DFT results

With PET-MAD-S 1.6+D3(BJ) (machine-learned potential), we obtain for AgGaTe2 in I-42d a ΔEf of -0.32 eV per atom. Experiment gives it a formation enthalpy of -140.2 kJ/mol.

Calculations on Na3LiS6 in Cm with GGA-PBEsol yield a ΔEf of -0.70 eV per atom.

With GGA-PBE, we obtain for PdSi in P4/nmm a ΔEf of -0.48 eV per atom. In experiments on PdSi (Pnma), the formation enthalpy is -57.8 kJ/mol.

With DFT-LDA, we obtain for a 2D slab of ordered Bi2S1.5Se1.5 in Pm (1 ML) (remark: doubtful: it includes the strain energy of another functional's geometry) a ΔEf of -0.35 eV per atom.

With GGA-PBE, we obtain for AlGa2Sb3 in P3m1 (remark: doubtful: it includes the strain energy of another functional's geometry) a ΔEf of -0.15 eV per atom.

With r2SCAN+rVV10, we obtain for WMoSi4 in Cmmm (remark: doubtful: it includes the strain energy of another functional's geometry) a ΔEf of -0.41 eV per atom.

With AM05, we obtain for Hf8BN3O4 in R-3m (remark: doubtful: it includes the strain energy of another functional's geometry) a ΔEf of -2.07 eV per atom.

With r²SCAN, we obtain for BiSbTe3 in C2/m a ΔEf of -0.02 eV per atom.

With PET-OMAD-S (machine-learned potential), we obtain for WC-type niobium(III) nitride a ΔEf of -1.35 eV per atom. In the lab, NbN (phase not stated) shows a formation enthalpy of -59 kcal/mol (298 K).

Calculations on Sr5Si2Se in P4/mmm with GGA-PBEsol yield a ΔEf of -0.60 eV per atom.

With GGA-PBEsol, we obtain for a 2D slab of ordered Sn0.5Ge0.5STe0.5Se0.5 (remark: doubtful: it includes the strain energy of another functional's geometry) a ΔEf of -0.18 eV per atom.

With PET-OMAD-S (machine-learned potential), we obtain for In3AlGa2Sb6 in C2 a ΔEf of -0.09 eV per atom.

Calculations on In2GaSc2AlN6 in Cm with PET-OMAD-S (machine-learned potential) yield a ΔEf of -0.92 eV per atom.

With MACE-MPA-0 (machine-learned potential), we obtain for Hf2GeSiO8 in I-4 a ΔEf of -3.03 eV per atom.

Calculations on Co2MoB4 in Immm with GGA-PBEsol yield a ΔEf of -0.48 eV per atom.

With PBE+D3(BJ), we obtain for Al3P2As in Cm (remark: doubtful: it includes the strain energy of another functional's geometry) a ΔEf of -0.52 eV per atom.

Calculations on Ca2PtZn in Amm2 with BLYP yield a ΔEf of -0.87 eV per atom.

With PBE+D3(BJ), we obtain for m-gallium monotelluride a ΔEf of -0.32 eV per atom. Experimentally, it has a formation enthalpy of -78.8 kJ/mol, or -0.40835 eV/atom (298 K, calorimetry).

Calculations on a sheet of Hf2Sn2Se5S3 with GGA-PBEsol yield a ΔEf of -0.84 eV per atom.

With DFT-LDA, we obtain for a 2D slab of ordered Sb2Se0.5Te2.5 in C2/m (1 ML) (remark: doubtful: it includes the strain energy of another functional's geometry) a ΔEf of -0.07 eV per atom.

Calculations on Hg5Zn4S3Te6 in P1 with rSCAN (remark: doubtful: it includes the strain energy of another functional's geometry) yield a ΔEf of -0.36 eV per atom.

Calculations on Ti3CN2 in P21/m with SevenNet-0 (machine-learned potential) yield a ΔEf of -1.54 eV per atom.

With optB88-vdW, we obtain for ordered Cd0.5Hg0.5Te in P3m1 (remark: doubtful: it includes the strain energy of another functional's geometry) a ΔEf of -0.19 eV per atom.

Calculations on a 2D slab of ordered W0.5Mo0.5SO with GGA-PBEsol yield a ΔEf of -1.43 eV per atom.

With GGA-PBE, we obtain for Hf4ZrNbC2N4 in Amm2 (remark: doubtful: it includes the strain energy of another functional's geometry) a ΔEf of -1.47 eV per atom.

Calculations on Sn2ZrBa3O9 in P-3m1 with MACE-MPA-0 (machine-learned potential) yield a ΔEf of -2.69 eV per atom.

With PBE+D3(BJ), we obtain for In2ZnTe3Se in Cm a ΔEf of -0.35 eV per atom.

With PET-OMat-S (machine-learned potential), we obtain for a sheet of Bi6Te5SSe3 a ΔEf of -0.27 eV per atom.

With RPBE+D3, we obtain for Zn3P2S8 in P-4n2 (remark: doubtful: it includes the strain energy of another functional's geometry) a ΔEf of -0.54 eV per atom.

With GGA-PBE, we obtain for a 2D slab of hafnium chloronitride in Pmmn (1 ML) (remark: doubtful: it includes the strain energy of another functional's geometry) a ΔEf of -1.88 eV per atom.

With PET-OMat-S (machine-learned potential), we obtain for ordered Sc0.6Al0.1In0.3N in Amm2 a ΔEf of -1.15 eV per atom.

With GGA-PBEsol, we obtain for tetragonal zirconium oxide sulfide (remark: doubtful: it includes the strain energy of another functional's geometry) a ΔEf of -2.64 eV per atom.